Computed values

Q: What does HSE06 hybrid DFT give for the (001) face of AlTaO4 (aluminum tantalate) (Pbcn, no. 60) (top layer 2 O, then AlTa, from the bulk band edges)?
A: The electron affinity is 3.93 eV.

Task: estimate the HSE06 hybrid DFT result for the (110) face of Na3VOS3 (Cmc21, no. 36) (top layer NaS, then Na, from the bulk band edges).
Answer: electron affinity 3.14 eV

Task: estimate the HSE06 hybrid DFT result for the (100) face of SrLa3MgAlO8 (Amm2, no. 38) (top layer a half layer of O, then SrLaAlO2, from the bulk band edges).
Answer: electron affinity 2.31 eV

Q: What does HSE06 hybrid DFT give for the (010) face of Y2WO6 (yttrium oxytungstate) (P212121, no. 19) (top layer a half layer of Y, then 4 O, 3 O, YO, Y, 3 O, W2O, W2O, 3 O, Y, YO, 3 O, 4 O, 4 Y and 4 O, from the bulk band edges)?
A: The electron affinity is 1.96 eV.

Q: What does r2SCAN meta-GGA give for the (10-11) face of ScAlCO (R-3m, no. 166) (top layer a half layer of Sc, then O, from the bulk band edges)?
A: The electron affinity is 2.21 eV.

Task: estimate the HSE06 hybrid DFT result for the (001) face of AgOF (P-1, no. 2) (top layer a half layer of O, then a half layer of O and Ag, from the bulk band edges).
Answer: electron affinity 4.20 eV

Q: What does r2SCAN meta-GGA give for the (0001) face of NaBS2 (sodium metathioborate) (R-3c, no. 167) (top layer NaBS2, then NaBS2, from the bulk band edges)?
A: The electron affinity is 2.60 eV.

Task: estimate the r²SCAN+rVV10 result for the (100) surface of Mg5TeSe4 (I-4m2) (ending in Mg5TeSe4 over Mg5TeSe4, from the bulk band edges).
Answer: electron affinity 3.39 eV

Task: estimate the r2SCAN meta-GGA result for the (110) face of kesterite Cu2BeSnSe4 (top layer a half layer of Se, then Se and CuSn, from the bulk band edges).
Answer: electron affinity 4.72 eV

Task: estimate the r2SCAN meta-GGA result for the (100) face of tetragonal lanthanum oxyfluoride (P4/nmm, no. 129) (top layer a half layer of LaOF, then LaOF, from the bulk band edges).
Answer: electron affinity 0.27 eV

Task: estimate the r2SCAN meta-GGA result for the (110) surface of FeSi64 (P-43m) (ending in FeSi16 over 16 Si, from the bulk band edges).
Answer: electron affinity 4.43 eV

Q: What does r²SCAN+rVV10 give for the (100) surface of C12H8N4S4Zn (C2/c) (ending in S over CH, from the bulk band edges)?
A: The electron affinity is 3.64 eV.

Task: estimate the HSE06 hybrid DFT result for the (11-2) face of Ba3SrCa2Te6 (C2/m, no. 12) (top layer Ba3SrCa2Te6, then Ba3SrCa2Te6, from the bulk band edges).
Answer: electron affinity 2.55 eV

Task: estimate the r2SCAN meta-GGA result for the (110) surface of MnP4 (Cc) (ending in half a plane of P over P and P, from the bulk band edges).
Answer: electron affinity 4.45 eV

Q: What does HSE06 hybrid DFT give for the (110) surface of Ba2TiGe2O8 (P4bm) (ending in Ba over 2 O, from the bulk band edges)?
A: The electron affinity is 0.76 eV.

Q: What does HSE06 hybrid DFT give for the (010) face of CsSO3F (cesium fluorosulfate) (P21/c, no. 14) (top layer a half layer of O, then S, Cs, OF, OF, Cs, S and 4 O, from the bulk band edges)?
A: The electron affinity is 1.09 eV.

Task: estimate the r2SCAN meta-GGA result for the (10-11) face of La2MgRuO6 (R-3, no. 148) (top layer O, then LaO, O and Ru, from the bulk band edges).
Answer: electron affinity 3.14 eV

Q: What does r2SCAN meta-GGA give for the (100) face of orthorhombic distrontium germanide (top layer Sr, then Sr, from the bulk band edges)?
A: The electron affinity is 1.62 eV.

Q: What does r2SCAN meta-GGA give for the (20-1) face of Y2Ag3BiS6 (C2/m, no. 12) (top layer a half layer of Ag, then Ag and 3 S, from the bulk band edges)?
A: The electron affinity is 3.07 eV.

Task: estimate the HSE06 hybrid DFT result for the (1-10) face of CaAg2F6 (P-1, no. 2) (top layer F, then F, F and CaAg2, from the bulk band edges).
Answer: electron affinity 6.31 eV

Task: estimate the HSE06 hybrid DFT result for the (10-10) face of NiIrF6 (P-31c, no. 163) (top layer NiF4, then Ir2F4, from the bulk band edges).
Answer: electron affinity 5.88 eV

Task: estimate the r²SCAN+U result for the (001) surface of Ba2GdMoO6 (C2/m) (ending in O over GdMoO2, from the bulk band edges).
Answer: electron affinity 3.26 eV

Task: estimate the r²SCAN+U result for the (010) face of BaMnP2O7 (P21/c, no. 14) (top layer P, then O, from the bulk band edges).
Answer: electron affinity 1.13 eV

Task: estimate the r²SCAN+rVV10 result for the (100) face of HgCdS2 (Pna21, no. 33) (top layer HgCdS2, then HgCdS2, from the bulk band edges).
Answer: electron affinity 5.30 eV

Task: estimate the HSE06 hybrid DFT result for the (101) face of BaAgSF (P4/nmm, no. 129) (top layer S, then AgF, from the bulk band edges).
Answer: electron affinity 2.98 eV

Q: What does HSE06 hybrid DFT give for the (210) surface of Zn2Ti3O8 (P4332) (ending in O (out of TiO) over O, Zn, TiO3, Ti (out of TiO) and 3 O, from the bulk band edges)?
A: The electron affinity is 4.30 eV.

Task: estimate the HSE06 hybrid DFT result for the (0001) face of RbGdS2 (R-3m, no. 166) (top layer a half layer of Rb, then S, from the bulk band edges).
Answer: electron affinity -0.95 eV

Task: estimate the HSE06 hybrid DFT result for the (1110) face of Hg2Cd3SeS4 (I-4m2, no. 119) (top layer Hg2Cd3SeS4, then Hg2Cd3SeS4, from the bulk band edges).
Answer: electron affinity 5.10 eV

Task: estimate the HSE06 hybrid DFT result for the (010) face of Ga2TaSbO8 (Cmmm, no. 65) (top layer 2 O, then Ga2TaSbO4, from the bulk band edges).
Answer: electron affinity 5.02 eV

Task: estimate the r2SCAN meta-GGA result for the (110) face of PbZrO3 (lead zirconate) (I4/mcm, no. 140) (top layer Pb2O2, then O, from the bulk band edges).
Answer: electron affinity 2.18 eV

Task: estimate the HSE06 hybrid DFT result for the (131) face of Ca5CoO6 (C2/m, no. 12) (top layer Ca5CoO6, then Ca5CoO6, from the bulk band edges).
Answer: electron affinity 0.36 eV

Q: What does r²SCAN+U+rVV10 give for the (100) face of (NH4)2VOF4 (Pna21, no. 33) (top layer a half layer of H, then NH2 (out of NH2V), O, 2 F (out of HF2), H (out of HF2), V (out of NH2V), H, H, a half layer of H and H, from the bulk band edges)?
A: The electron affinity is 2.90 eV.